DFT results

We ran r2SCAN+rVV10 on LaRhBi3 in Pbcm, #57 and found that its worst-axis resistivity scaling figure of merit ρ_0 × λ is 92.5 ×10⁻¹⁶ Ω m². We ran r2SCAN+rVV10 on RbCdSbBr6 in P312 and found that its electron band mass is 1.10 mₑ. We ran r2SCAN meta-GGA on CaCu5In7 in Imm2, #44 and found that its N(E_F) is 0.29 per eV per atom. We ran r2SCAN+rVV10 on Rb4CePa3S12 in Im-3m, #229 and found that its density of states at the Fermi level with spin-orbit coupling is 0.34 per eV per atom.